Calculated properties

| formula | symmetry | case | method | remark | result |
|---|---|---|---|---|---|
| Ca3Pt7Zn2 | C2/m | Ag_Zn, 1 in every 6 substituted | MACE-MPA-0 (machine-learned potential) | - | ΔE_sub 1.20 eV |
| NiSeS | P2_13 | Co_Ni, 1 in every 8 substituted | DFT-PBEsol | doubtful: the average over energy may be far from the value at the Fermi level itself, and can even change the other way | DOS within ~0.4 eV of E_F 0.642 states/eV per atom |
| TiCo3 (100) surface | I4/mmm | 7.1-Å-thick slab | DFT-PBEsol | - | magnetization M 0.70 μB per atom |
| Y2SnN | R-3m | - | DFT-PBEsol | - | DOS within ~0.2 eV of E_F 0.276 states/eV per atom; Fermi velocity averaged over the Fermi surface 6.228 10⁵ m/s |
| GdLa2O3 (10-10) surface | P-3m1 | 6.1-Å-thick slab | DFT-PBEsol | doubtful: the result may have an error that comes from the set-up or the analysis | maximum atom-resolved spin moment 6.805 μ_B |
| La6IrCo | P-1 | - | DFT-r2SCAN | - | DOS within ~0.4 eV of E_F 1.067 states/eV per atom |
| Cu2SiSe4 | I-42m | neutral V_Cu, 35-atom supercell, referenced to the pure elements | vdW-DF3-opt1 | doubtful: it includes the strain energy of another functional's geometry | E_f 1.26 eV |
| In2BiO5 | C2/c | N_O (next to 2 Bi and 2 In), 1 in every 20 substituted | DFT-r2SCAN | - | lattice constant a 11.02 Å; cell parameter along the b axis 5.664 Å; c-axis length 7.677 Å; average distance from the dopant site to its 4 nearest neighbors 2.237 Å; relative change in volume per atom -0.797 % |
| CsScCdBr6 (11-20) surface | P312 | 10.5-Å-thick slab | HISS | - | calculated minimum direct band gap 4.794 eV |
| Sr2SiO4 | Fddd | (001) surface, 9.7 Å film | r2SCAN+D4 | - | VBM depth below vacuum 5.97 eV |
| CaMnSb2 (101) surface | P4/nmm | 4.0-Å-thick slab | DFT-r2SCAN | not the ground state; doubtful | spin polarization near the Fermi level 16.92 % |
| Ni3Te2Se4 (010) surface | C2/m | 5.5-Å-thick slab | DFT-HSE06 | - | E_vac − E_F 5.02 eV |
| Cs3CoH6 | Fm-3m | (110) surface, 12.4 Å film | DFT-HSE06 | - | surface energy σ 0.28 J/m2 |
| Ga3TeSeS | Cm | two-dimensional crystal, 1 monolayer | PET-OMAD-S+D3(BJ) (machine-learned potential) | - | cleavage energy E_cl 0.45 J/m2 |
| Sc2In2S | R-3m | - | PET-MAD-S 1.6 (machine-learned potential) | - | K_0 64 GPa |
| Zr3Ti2N5 | Immm | (010) surface, 6.7 Å film | DFT (LDA) | - | E_vac − E_F 2.89 eV |
| WCo (11-20) surface | R-3m | 8.0-Å-thick slab | PBEsol+DMFT | - | largest screened d-shell local moment in the paramagnetic phase 0.496 μ_B; largest unscreened (instantaneous) d-shell local moment 1.552 μ_B; m*/m_band 1.603 |
| cubic NaO3Cl (110) surface | - | 9.3-Å-thick slab | DFT-HSE06 | - | avg. NN distance r_NN 1.653 Å; distance between the top and bottom atomic planes of the slab 9.267 Å; shortest interatomic contact 1.469 Å |
| Sc6Sn2O | - | thin film exposing the (0001) face, film thickness ~10 Å, plane indexed on the ordered lattice, Ga replacing the outermost Sc atoms | DFT-HSE06 | - | DOS within ~0.2 eV of E_F 0.479 states/eV per atom |
| Mg3HfTiMnN6 | C2 | - | LAK | doubtful | electron effective mass m* 0.52 mₑ |
| MgI2 | R-3m | - | HSE06+D3 | - | calculated minimum direct band gap 4.798 eV |
| Rb2LiCoCl6 | P-3m1 | - | DFT-PBEsol | without LO-TO splitting | highest optical phonon frequency at Γ 371 cm^-1 |
| TiV5S6 | P-31m | - | DFT-r2SCAN | - | volume 13.5 A^3/atom |
| Au3AgCu2 (110) surface | P4/mmm | 8.0-Å-thick slab | DFT-r2SCAN | - | E_vac − E_F 4.82 eV |
| MgCd2Sn2Se5 (11-20) surface | R3m | 6.1-Å-thick slab | DFT-PBEsol | - | calculated VBM–CBM gap 0.00 eV |
| CuZnOS | P3m1 | (11-20) surface, 6.6 Å film | DFT (LDA) | - | DOS within ~0.2 eV of E_F 0.466 states/eV per atom |
| Mg3Pd4Sb | R-3m | Ga substituting for Sb, 1 in 4 | DFT-r2SCAN | - | lattice constant a 4.500 Å; c-axis length 22.04 Å; average distance from the dopant site to its 8 nearest neighbors 2.670 Å; relative change in volume per atom -1.654 % |
| Co3Cu3S8 | R-3m | neutral V_S (next to 2 Co and 2 Cu), 28-atom supercell, referenced to the pure elements | SOGGA | doubtful: it includes the strain energy of another functional's geometry | E_f 1.48 eV |
| AgCuO2 | P6_3/mmc | - | HISS | - | DOS within ~0.4 eV of E_F 0.001 states/eV per atom; maximum atom-resolved spin moment 1.121 μ_B |
| Ti3C (010) surface | Immm | 12.5-Å-thick slab | BLYP | doubtful: it includes the strain energy of another functional's geometry | surface energy σ 1.51 J/m2 |
| MgSc2Al9 | P4/mmm | Hf substituting for Sc, 1 in 8 | DFT (LDA) | doubtful: it includes the strain energy of another functional's geometry | ΔE_sub 0.33 eV |
| TiNb2C (10-10) surface | P6_3/mmc | 10.6-Å-thick slab | HISS | - | DOS within ~0.2 eV of E_F 0.486 states/eV per atom |